Simulation summary

Within HSE06-D3(BJ)//r2SCAN+rVV10, the reaction [C4H9S]* + MoO2Cl2 → Cl* + [C4H9S]MoO2Cl at a full inhibitor layer of butanethiol (bound by BuSH + OH* → C4H9S* + H2O; 3.3 per nm²) on amorphous HfO2 with 6.7 OH/nm² (1.19 nm² of surface per supercell) (remark: not checked against measurements; in the adsorbed product the ligand only bridges to the surface; one patch of a glass that a learned potential made) is found to have a reaction energy (from the separated reactants to the adsorbed products) of -0.85 eV.
the reaction BH3* → BH2* + H* on Cu(111) was studied in optB88-vdW//rev-vdW-DF2 (remark: not checked against measurements), where its reaction energy (each species adsorbed separately) equals 0.48 eV.
The reaction Ru(tmm)(CO)3 → C7H5O3Ru* + H* (by C-H scission; Ru(tmm)(CO)3 = tricarbonyl(trimethylenemethane)ruthenium) at a full inhibitor layer of butanethiol (bound by BuSH → C4H9S* + ½ H2; 6.1 per nm²), less one molecule per cell, on clean (0001) facet of Co (1.47 nm² of surface per supercell) was studied in optB88-vdW//r2SCAN+rVV10 (remark: not checked against measurements), where its reaction energy (from the separated reactants to the adsorbed products) equals 0.91 eV.
Within rev-vdW-DF2, the dissociation of CNH2* into NH2* and C* on Si-terminated C49 TiSi2(021) (lattice parameters a < c < b) (remark: not checked against measurements) is found to have a reaction energy (each species adsorbed separately) of -1.57 eV.